{"compound": "Ti3C2H", "space_group": "P-3m1", "method": "r²SCAN", "remark": "the magnetic order is undecided", "total magnetic moment per atom [μ_B/atom]": 0.00}
{"compound": "cobalt tellurite", "space_group": "Pbca", "method": "r²SCAN", "total magnetic moment per atom [μ_B/atom]": 0.00}
{"compound": "Tb4AlTe3", "space_group": "P2/c", "method": "r2SCAN+rVV10", "remark": "4f moments left out", "total magnetic moment per atom [μ_B/atom]": 0.00}
{"compound": "(CH6N3)(N3O4)", "space_group": "P-1", "method": "r2SCAN+rVV10", "total magnetic moment per atom [μ_B/atom]": 0.00}
{"compound": "Ti2Ga", "space_group": "P63/mmc", "method": "r²SCAN", "total magnetic moment per atom [μ_B/atom]": 0.25}
{"compound": "Ga8As7P", "space_group": "F-43m", "method": "HSE", "total magnetic moment per atom [μ_B/atom]": 0.00}
{"compound": "La2NiGa", "space_group": "Amm2", "method": "r²SCAN", "total magnetic moment per atom [μ_B/atom]": 0.00}
{"compound": "chalcopyrite cadmium silicon phosphide", "method": "r²SCAN", "total magnetic moment per atom [μ_B/atom]": 0.00}
{"compound": "Hf4CN3", "space_group": "P63/mmc", "method": "r²SCAN", "total magnetic moment per atom [μ_B/atom]": 0.00}
{"compound": "FeCoAl2", "space_group": "P4/mmm", "method": "r²SCAN", "total magnetic moment per atom [μ_B/atom]": 0.21}
{"compound": "Sr2Ru3O10", "space_group": "P-1", "method": "r²SCAN", "total magnetic moment per atom [μ_B/atom]": 0.00}
{"compound": "ZnNi9O10", "space_group": "P-1", "method": "HSE", "total magnetic moment per atom [μ_B/atom]": 0.10}
{"compound": "iron(III) antimonate", "space_group": "Cmmm", "method": "HSE", "total magnetic moment per atom [μ_B/atom]": 0.00}
{"compound": "Sc2Fe3Ga4", "space_group": "Fmmm", "method": "r²SCAN", "total magnetic moment per atom [μ_B/atom]": 0.57}
{"compound": "antiperovskite Co3SnC", "method": "r²SCAN", "total magnetic moment per atom [μ_B/atom]": 0.58}
{"compound": "Fe6CoSi", "space_group": "P4/mmm", "method": "r²SCAN", "total magnetic moment per atom [μ_B/atom]": 2.12}
{"compound": "LiLaBi2", "space_group": "P4/nmm", "method": "r²SCAN", "total magnetic moment per atom [μ_B/atom]": 0.00}
{"compound": "TaNiP", "space_group": "Pnma", "method": "r²SCAN", "total magnetic moment per atom [μ_B/atom]": 0.00}
{"compound": "Mg6MnO8", "space_group": "Fm-3m", "method": "r2SCAN+U", "total magnetic moment per atom [μ_B/atom]": 0.00}
{"compound": "LuMn2Si2", "space_group": "I4/mmm", "method": "r²SCAN", "total magnetic moment per atom [μ_B/atom]": 0.00}
{"compound": "RuNbO4", "space_group": "C2/m", "method": "r²SCAN", "remark": "the magnetic order is undecided", "total magnetic moment per atom [μ_B/atom]": 0.00}
{"compound": "KPtBi2", "space_group": "R3m", "method": "r²SCAN", "total magnetic moment per atom [μ_B/atom]": 0.00}
{"compound": "tavorite-type lithium vanadium fluorophosphate", "method": "r2SCAN+U+rVV10", "remark": "the magnetic order is undecided", "total magnetic moment per atom [μ_B/atom]": 0.25}
{"compound": "half-Heusler ZrPtPb", "method": "r²SCAN", "total magnetic moment per atom [μ_B/atom]": 0.00}